DFT results

crystal, symmetry, case, theory, remark, result, experiment
Cu2InScO4, P-3m1, -, B3LYP, -, calculated Eg^dir 3.202 eV, -
CoPtFe, P3m1, -, PET-OMat-S (machine-learned potential), -, atomic volume 13.1 Å³/atom, -
WMo3N4, P-3m1, -, PET-OMAD-S (machine-learned potential), without LO-TO splitting, highest Γ-point phonon frequency 619 cm⁻¹, -
TiPSe3, -, freestanding sheet, DFT-LDA, -, work function 4.25 eV, -
GeSi11, Pmm2, uniaxially strained by +3% along [010], MACE-MPA-0 (machine-learned potential), -, energy difference ΔE with respect to the unstrained lattice 6.997 meV atom⁻¹; tension-positive uniaxial stress 3.599 GPa, -
FeBiI, Pmn21, -, r2SCAN meta-GGA, -, largest on-site spin moment 2.342 μB, -
CdCl2-type cobalt dichloride, -, uniaxially strained by +1.6% along [11-20], r2SCAN+rVV10, -, largest on-site spin moment 2.616 μB, "unstrained CoCl2 (rhombohedral, R-3m): ordered moment = 3.1 μB (for Co, neutron diffraction)"
ordered Al0.5Ga0.5BAs2, P-42m, -, MACE-MPA-0 (machine-learned potential), -, lowest zone-center optical phonon frequency (negative if imaginary) 88.69 cm⁻¹, -